Simulation summary

With DFT-PBEsol, we obtain for the band of the O-H stretch of OH bonded to Hf (the 2nd highest in wavenumber of 3 such; one mode per cell) at the reacting site before the step Hf-O-H* + Ti(OMe)4 → Hf-O-Ti(OMe)3* + MeOH (earlier: HfCl4 binds at O-H and loses Cl as HCl, then H2O replaces the grafted group's Cl with OH, releasing HCl (three times)) on α-cristobalite SiO2(101) with 4.9 single silanols per nm² (1.6 nm² cell) (remark: not checked against measurements; rough, from few k-points) an infrared band strength per cell, summed over the two in-plane axes of 140 km/mol.